Calculated properties

r2SCAN50 predicts that sulvanite Cu3NbTe4 (P-43m) has a calculated lowest direct band-gap energy E_dir of 3.989 eV.

PBEsol+D3 gives BaIn2Se2Te2 (No. 66) (remark: doubtful: it includes the strain energy of another functional's geometry) an E_form of -0.85 eV per atom.